Calculated properties

With PET-OMAD-S (machine-learned potential), we obtain for Cd2Sn2STe3 (Pmmm) a lowest q = 0 optical phonon frequency ν_opt (minus sign if imaginary) of -59.72 1/cm.